Computed values

(110) Cs2GeBr6 surface (Fm-3m, cubic), slab thickness = 3.8 Å
functional: HSE03
calculated smallest direct gap: 2.514 eV

AuTa4, (001) slab, film thickness ~11 Å, {110}-oriented with respect to the parent cubic axes
functional: DFT (PBEsol)
lattice constant a: 3.420 Å
lattice constant b: 4.500 Å
mean distance to the nearest neighbour: 2.775 Å
height between the outermost atoms: 8.851 Å

ordered Ba1.5Ca0.5Mg (P4/mmm, tetragonal)
functional: r2SCAN meta-GGA
lattice constant a: 4.357 Å
lattice constant c: 14.63 Å
density: 2.993 g/cm³
mean distance to the nearest neighbour: 3.850 Å
shortest distance between two atoms: 3.761 Å

ordered Ga0.5Al0.5Sb (C222, orthorhombic), neutral antimony vacancy defect (site 2 of 2), 24-atom supercell, elemental reference states
functional: r2SCAN meta-GGA
formation energy: 3.52 eV